Calculations on Al<sub>4</sub>PAs<sub>3</sub> in P3m1, No. 156 with DFT-PBE yield a lowest ω<sub>opt</sub>(Γ) (< 0 if imaginary) of 59.53 cm⁻¹. Calculations on Si5Ge3Sn2 in R3m (+1.2% uniaxial strain along [0001]) with DFT (r2SCAN) yield a strain energy of 1.508 meV atom⁻¹ and a stress along the uniaxial loading direction (positive for tension) of 1.786 GPa.